Nb$_2$CN (space group P4/nmm) was studied in MACE-MPA-0 (machine-learned potential), where its formation energy equals -0.7 eV/atom.
Within revPBE, SSeTeZn<sub>3</sub> (space group #8) (remark: doubtful: it includes the strain energy of another functional's geometry) is found to have a formation energy of -0.6 eV/atom.
Within r²SCAN, LuCsSeS (space group P2$_1$/m) (2 + 2 superlattice) is found to have a formation energy of -2.0 eV/atom.
Within AM05, Ti$_2$Hf$_2$CN (space group P2) (2 + 2 superlattice) is found to have a formation energy of -1.1 eV/atom.
Within rSCAN, an ultrathin sheet of NbSSe (remark: doubtful: it includes the strain energy of another functional's geometry) is found to have a formation energy of -1.1 eV/atom.
W$_2$FeMnSi$_4$ (space group Pmc2$_1$) (2 + 2 superlattice) was studied in r2SCAN+rVV10 (remark: doubtful: it includes the strain energy of another functional's geometry), where its formation energy equals 0.0 eV/atom.
Within MACE-MPA-0 (machine-learned potential), ordered CdS$_{0.5}$Se$_{0.5}$ (space group P3m1) is found to have a formation energy of -0.6 eV/atom.
Within PBE, Li4Hf2TaV (space group Pmm2) (1 + 1 superlattice) (remark: doubtful: it includes the strain energy of another functional's geometry) is found to have a formation energy of 0.4 eV/atom.
Ni$_2$PdCoGe$_2$Si$_2$ (space group Pmm2) (1 + 1 superlattice) was studied in r²SCAN, where its formation energy equals -0.2 eV/atom.
Within PBE, ScInGa2O6 (space group P-3m1) (1 + 1 superlattice) is found to have a formation energy of -2.2 eV/atom.
Within PBEsol, lithium aluminum disulfide (space group P3m1) (remark: doubtful: it includes the strain energy of another functional's geometry) is found to have a formation energy of -1.1 eV/atom.
Zr$_2$Hf$_2$CN$_3$ (space group C2/m) (2 + 2 superlattice) was studied in PBE, where its formation energy equals -1.7 eV/atom.
Within PBE, TaNb3As2P2 (space group Pmm2) (remark: doubtful: it includes the strain energy of another functional's geometry) is found to have a formation energy of -0.8 eV/atom.
ordered CsSnI$_{0.5}$Br$_2$Cl$_{0.5}$ (space group P4/mmm) (1 + 1 superlattice) was studied in PBEsol, where its formation energy equals -1.3 eV/atom.
Within PBEsol, CdZnHf (space group Imma) (1 + 1 superlattice) is found to have a formation energy of 0.0 eV/atom.
An ultrathin sheet of InSbSe$_2$Te was studied in PBE+D4+SOC (remark: doubtful: it includes the strain energy of another functional's geometry), where its formation energy equals -0.3 eV/atom.
ordered Mo$_{0.5}$W$_{0.5}$N (space group P3m1) (2 + 2 superlattice) was studied in PET-OMat-S (machine-learned potential), where its formation energy equals -0.4 eV/atom.
ordered ZnSe$_{0.25}$S$_{0.25}$Te$_{0.5}$ (space group P3m1) (2 + 2 superlattice) was studied in PET-OMat-S (machine-learned potential), where its formation energy equals -0.6 eV/atom.
Within r²SCAN, ordered Zr$_{0.5}$Ti$_{0.5}$Si$_{0.5}$Ge$_{0.5}$ (space group Pm) is found to have a formation energy of -0.8 eV/atom.
Within PBE, RuZrPbSnO$_6$ (space group R3m) (2 + 2 superlattice) is found to have a formation energy of -1.7 eV/atom.
Within PBE, CsRbO2 (space group Pmmn) (3 + 3 superlattice) (remark: doubtful: it includes the strain energy of another functional's geometry) is found to have a formation energy of -0.9 eV/atom.
SnHfSrBaO$_6$ (space group R$\bar{3}$m) (2 + 2 superlattice) was studied in SevenNet-0 (machine-learned potential), where its formation energy equals -2.8 eV/atom.
Within PET-MAD-S 1.6 (machine-learned potential), PbSi2Ge3 (space group Imm2) is found to have a formation energy of 0.1 eV/atom.
Measurements on WSi2 (I4/mmm) find a formation enthalpy of -94.1 kJ/mol (298 K). tetragonal tungsten disilicide was studied in PBE, where its formation energy equals -0.3 eV/atom.